- uncovered (110) face of tungsten, surface W atom (bonded to 10 W, and to 3 C of the adsorbate; 0.1 Å above the adsorbate-free surface's top heavy atom) beside intact adsorbed benzaldehyde, 0.88 nm⁻² coverage: r²SCAN ΔSCF on r²SCAN+rVV10 geometries (remark: its lab check passed, but had no case like this) W 4f7/2 BE (vs. EF, one-point calibration to experiment) 31.25 eV, W 4f7/2 CLS relative to the substrate component -0.14 eV, W 4f7/2 XPS shift due to initial-state effects, measured from the substrate's own peak 0.01 eV, relaxation contribution to the W 4f7/2 chemical shift with respect to the substrate peak -0.15 eV